{"compound": "orthorhombic HfScRh2Cu2Si4", "space_group": "C222", "method": "DFT-r2SCAN", "mean distance from Hf to its 16 nearest neighbours [Å]": 3.046}